Calculated properties

With r²SCAN+rVV10, we obtain for AlInO3 [R3c, no. 161] (remark: doubtful: it includes the strain energy of another functional's geometry) a formation energy from the elements of -2.6 eV/atom.